First-principles data

Compound  System  Functional  Remark  ¹⁷O quadrupole coupling constant (C_Q) [MHz]  Electric-field-gradient (EFG) asymmetry η
InGaZnO4 in the amorphous phase  O atom (bonded to 2 In, 1 Ga and 1 Zn; 3.16 Å from the defect) (the lower in coupling of 2 such) at an O vacancy holding one H (charge -1; as H on metal; the missing O was bonded to 1 Ga and 3 Zn; nearest metals Zn at 1.8 Å, Zn at 1.9 Å, Zn at 2.0 Å, Ga at 3.0 Å and In at 3.3 Å)  DFT (r2SCAN)  such values missed their lab check; a learned potential made the glass; it may ionize in a larger cell; metals trap two of the electrons, and in HSE06 such forms are almost never as stable as charge +1  -2.89  0.30